Calculated properties

According to r²SCAN+rVV10, C12H8F3N3O (P-1) has an effective electron mass at 25° to the b* axis of 1.5 mₑ, a m_e* (13° from [01−1]) of 4.7 mₑ and an electron effective mass m* along a direction tilted 2° from the reciprocal axis a* of 27 mₑ.